First-principles data

1. amorphous InGaZnO4 (cooled at 3 K/ps), Zn atom (bonded to 4 O at 1.96 to 2.13 Å), defect-free, quenched sample 3: HSE06 on r2SCAN geometries (remark: such values missed their lab check; a learned potential made the glass) ⁶⁷Zn quadrupolar coupling constant C_Q 26.9 MHz